Simulation summary

PBEsol run on elemental bismuth-I finished: density of states N(E) averaged over approximately E_F ± 0.4 eV = 0.229 states/eV per atom
rev-vdW-DF2 run on V6PdPt in Pm-3, 1 + 1 superlattice (remark: doubtful: it includes the strain energy of another functional's geometry) finished: enthalpy of formation = -0.30 eV/atom
MACE-MPA-0 (machine-learned potential) run on HgCdSSe in R3m finished: enthalpy of formation = -0.40 eV/atom
r2SCAN+D3(BJ) run on 3R-molybdenum(IV) selenide finished: V/N = 20.5 A^3/atom